Simulation summary

- CaAl2O4 in P6322: DFT-r2SCAN lowest optical-branch frequency at the BZ center (negative for an imaginary mode) -174.7 1/cm
- TaNb₆Ag in Pm3̄: BEEF-vdW (remark: doubtful: the average over energy may be far from the value at the Fermi level itself, and can even change the other way) density of states within about 0.2 eV of the Fermi energy 1.416 states/eV per atom